Simulation summary

Task: estimate the r²SCAN result for KLi2Bi (space group R-3m).
Answer: volume 29 Å³ per atom